First-principles data

## hafnium platinum selenide (HfPtSe4) (P2/m)
rev-vdW-DF2 results
volume per atom: 23.2 Å³/atom

## indium aluminum arsenide (InAlAs2) (P3m1), +3.6% strain applied along the [0001] axis
HSE06@PBE results
calculated minimum direct energy gap: 0.784 eV

## hafnium tin sulfide (HfSnS4) (P3m1)
r2SCAN+D3(BJ) results
volume per atom: 22.7 Å³/atom

## NbP (niobium phosphide) (P63/mmc)
r2SCAN meta-GGA results
electronic density of states near the Fermi level (within about 0.2 eV): 0.498 states/eV per atom
average Fermi velocity: 4.464 10⁵ m/s
energy relative to the I41md phase: 417.6 meV per atom